Calculated properties

Compound  Symmetry  Case  Theory  ∫(ρ↑ − ρ↓) dV over the atom's Voronoi cell [electrons]
diamond cubic Si  Fd-3m  N on Si's site next to interstitial O, charge 0, spin 1/2, about C1 symmetry, nucleus: Si with 4 Si at 2.35 to 2.36 Å, 5.81 Å from the atom with the most spin  r2SCAN on HSE06 geometries  0.018